Computed values

We ran r2SCAN+rVV10 on rescaled r2SCAN geometries on Cl at a vacancy trap on the Nb sublattice of NbB2 in P6/mmm (10 B and 2 Nb around the chlorine atom) (remark: not checked against measurements; the real crystal is probably full of vacancies, unlike this ideal one; the small cell strains the interstitial, raising its energy) and found that its binding energy of interstitial Cl to the vacancy (positive if they attract, without zero-point energy) is 5.18 eV and its binding energy of interstitial Cl to the vacancy (positive if they attract, with zero-point energy from r2SCAN) is 5.21 eV.